{"formula": "AgMg2GaTe4", "sg": "I-42m", "case": "Si on Ga's site", "xc": "HSE06", "ε(+1/0) − E_v [eV]": 1.69, "E_c − ε(+1/0) [eV]": 0.49, "ε(0/-1) − E_v [eV]": 1.80, "E_c − ε(0/-1) [eV]": 0.37}
{"formula": "monoclinic ZrO2", "sg": "P21/c", "case": "Ge on Zr's site next to Nb on Zr's site", "xc": "HSE06", "ε(+2/+1) − E_v [eV]": 0.34, "E_c − ε(+2/+1) [eV]": 4.87, "ε(+1/-1) − E_v [eV]": 3.58, "E_c − ε(+1/-1) [eV]": 1.63, "ε(-1/-2) − E_v [eV]": 4.17, "E_c − ε(-1/-2) [eV]": 1.04}
{"formula": "ordered Cd0.5Zn0.5Se", "sg": "I-42d, no. 122", "case": "missing Zn atom (V_Zn)", "xc": "r²SCAN+rVV10 with HSE06 band edges", "remark": "further charges may be stable", "ε(-1/-2) − E_v [eV]": 0.89, "E_c − ε(-1/-2) [eV]": 1.02}
{"formula": "Ge1 O4 Sr2", "sg": "Fddd, no. 70", "case": "substitutional Al on the Ge site (Al_Ge)", "xc": "r²SCAN with HSE06 band edges", "ε(0/-1) − E_v [eV]": 1.97, "E_c − ε(0/-1) [eV]": 3.26}
{"formula": "Li1 O2 Ta1", "sg": "P63/mmc, no. 194", "case": "missing Ta atom (V_Ta)", "xc": "r²SCAN with HSE06 band edges", "ε(-2/-3) − E_v [eV]": 2.05, "E_c − ε(-2/-3) [eV]": 0.64}
{"formula": "Ba2SrSeO6", "sg": "Fm-3m", "case": "O vacancy", "xc": "DD-RSH-CAM", "remark": "further charges may be stable", "ε(+2/+1) − E_v [eV]": 3.55, "E_c − ε(+2/+1) [eV]": 2.69, "ε(+1/0) − E_v [eV]": 3.61, "E_c − ε(+1/0) [eV]": 2.64}
{"formula": "Hf3ZrO8", "sg": "P-1", "case": "Nb on Hf's site, site 2i at 0.22 0.21 0.98", "xc": "HSE06", "remark": "further charges may be stable", "ε(+1/0) − E_v [eV]": 3.54, "E_c − ε(+1/0) [eV]": 1.97, "ε(0/-1) − E_v [eV]": 4.28, "E_c − ε(0/-1) [eV]": 1.23}
{"formula": "Cu1 La3 O2 S3", "sg": "Pnma, no. 62", "case": "missing La atom (V_La), direct coordinates 0.37 0.25 0.1, Wyckoff symbol 4c", "xc": "r²SCAN with HSE06 band edges", "remark": "further charges may be stable", "ε(-2/-3) − E_v [eV]": 0.42, "E_c − ε(-2/-3) [eV]": 1.41}